At the r²SCAN+rVV10 with HSE06 band edges level, nitrogen replacing sulfur (NS) in Ge4SeS3 (space group P-1, triclinic) (site 2i at 0.21 0.69 0.15) (remark: further charges may be stable) shows a unpaired electrons (charge 0) of 1 and a unpaired electrons (charge -1) of 0.00.

According to r²SCAN with HSE06 band edges, a nitrogen-site vacancy (VN) in Ag3NSeO3 (space group R3c, rhombohedral) (remark: Its formation energy is below zero at every Fermi level, so either the crystal takes up this defect in bulk, or a competing phase that would limit it isn't listed) has a unpaired electrons (charge +1) of 0.00, a unpaired electrons (charge 0) of 1 and a unpaired electrons (charge -1) of 0.00.